First-principles data

ferroelectric Pca2_1 Hf0.5Zr0.5O2(001) film sandwiched between Mo(110) electrodes under short-circuit conditions, 8 cation planes thick, ordered alloy, bcc Mo strained to fit the film, single domain, polarization counted from cubic fluorite, with Si in place of all the outermost cations at its top interface by LDA on r²SCAN+rVV10 geometries (remark: not checked against measurements; an interface reacted) -> ΦBn(P↑) − ΦBn(P↓), averaged over both interfaces -0.34 eV
shorted metal-ferroelectric-metal structure of Pca2_1 Hf0.5Zr0.5O2(001) with N-terminated TiN(111) as top and bottom electrodes, 8 cation planes thick, ordered alloy, rock-salt TiN strained to fit the film, abrupt single-domain model, polarization counted from cubic fluorite, with 1 O removed for each outermost cation at its top interface by TASK on r²SCAN+rVV10 geometries (remark: not checked against measurements; an electrode reconstructed) -> ΦBn(P↑) − ΦBn(P↓), averaged over both interfaces -2.54 eV
(0001)-oriented wurtzite Al0.67Sc0.33N between shorted (110)-oriented molybdenum electrodes, 8 cation planes thick, ordered alloy with zigzag chains of the rarer cation, bcc Mo strained to fit the film, abrupt single-domain model, with Ta in place of the metal of the electrode's first plane at its top interface by PBEsol on r²SCAN+rVV10 geometries (remark: not checked against measurements) -> ΦBn(P↑) − ΦBn(P↓), averaged over both interfaces 0.12 eV, energy difference between the two polarisation directions (upward minus downward) 0.18 J m⁻²
slab of Pca2_1 Hf0.5Zr0.5O2(111) in contact on both sides with the (111) surface of short-circuited platinum electrodes, 6 cation planes thick, ordered alloy, fcc Pt strained to fit the film, abrupt single-domain model, polarization counted from cubic fluorite, with 1 O removed for each outermost cation at its top interface by PBEsol on r²SCAN+rVV10 geometries (remark: not checked against measurements; an electrode reconstructed) -> ΦBn(P↑) − ΦBn(P↓), averaged over both interfaces -0.28 eV, energy difference between the two polarisation directions (upward minus downward) 0.67 J m⁻²
a shorted capacitor of polar (Pca21) HfO2 (001) between Ti-ended TiN(111) electrodes, 8 cation planes thick, rock-salt TiN strained to fit the film, abrupt single-domain model, polarization counted from cubic fluorite, with 1 O added for each outermost cation at its top interface by LDA on r²SCAN+rVV10 geometries (remark: not checked against measurements) -> ΦBn(P↑) − ΦBn(P↓), averaged over both interfaces -0.39 eV, energy difference between the two polarisation directions (upward minus downward) -0.49 J m⁻²
ferroelectric Pca2_1 ZrO2(001) film sandwiched between Mo(110) electrodes under short-circuit conditions, 8 cation planes thick, bcc Mo strained to fit the film, abrupt single-domain model, polarization counted from cubic fluorite, with 1/2 O removed for each outermost cation at its top interface by RPBE on r²SCAN+rVV10 geometries (remark: not checked against measurements) -> ΦBn(P↑) − ΦBn(P↓), averaged over both interfaces -0.15 eV, energy difference between the two polarisation directions (upward minus downward) 0.12 J m⁻²
wurtzite-phase Al0.67Sc0.33N (0001) layer between two grounded Ti-terminated TiN (111) contacts, 8 cation planes thick, ordered alloy with zigzag chains of the rarer cation, rock-salt TiN strained to fit the film, abrupt single-domain model, with 1/3 H added for each outermost cation at its top interface by PBEsol on r²SCAN+rVV10 geometries (remark: not checked against measurements; the electrode is strained by up to 5.6%) -> ΦBn(P↑) − ΦBn(P↓), averaged over both interfaces -0.16 eV, energy difference between the two polarisation directions (upward minus downward) -0.44 J m⁻²
RuAl(001)/PbTiO3(001)/RuAl(001) capacitor (P4mm film, Ru-terminated electrodes) under short-circuit boundary conditions, 16 cation planes thick, ending in TiO2 below and PbO above, CsCl-type RuAl strained to fit the film, abrupt single-domain model by PBEsol on r²SCAN+rVV10 geometries (remark: not checked against measurements; the electrode is strained by up to 8.0%; carriers spilled into the film in r2SCAN+rVV10, so barriers and fields reflect a pinned band edge, not the interface) -> ΦBn(P↑) − ΦBn(P↓), averaged over both interfaces 0.47 eV
(0001)-oriented wurtzite Al0.67Sc0.33N between shorted (111)-oriented platinum electrodes, 8 cation planes thick, ordered alloy with zigzag chains of the rarer cation, fcc Pt strained to fit the film, single domain, with 1/3 F added for each outermost cation at its top interface by TASK on r²SCAN+rVV10 geometries (remark: not checked against measurements; an interface reacted) -> ΦBn(P↑) − ΦBn(P↓), averaged over both interfaces -0.88 eV
ferroelectric Pca2_1 HfO2(111) film sandwiched between Ru(0001) electrodes under short-circuit conditions, 6 cation planes thick, hcp Ru strained to fit the film, abrupt single-domain model, polarization counted from cubic fluorite, with 1/2 O removed and 1/2 N added for each outermost cation at its top interface by LDA on r²SCAN+rVV10 geometries (remark: not checked against measurements) -> ΦBn(P↑) − ΦBn(P↓), averaged over both interfaces -0.19 eV, energy difference between the two polarisation directions (upward minus downward) -0.23 J m⁻²
shorted PbZr0.5Ti0.5O3-based FeCAP (P4mm phase, (001) orientation) with Pt(001) electrodes, 16 cation planes thick, ending in (Zr,Ti)O2 below and PbO above, ordered alloy, fcc Pt strained to fit the film, abrupt single-domain model by LDA on r²SCAN+rVV10 geometries (remark: not checked against measurements) -> ΦBn(P↑) − ΦBn(P↓), averaged over both interfaces -0.11 eV, energy difference between the two polarisation directions (upward minus downward) -0.49 J m⁻²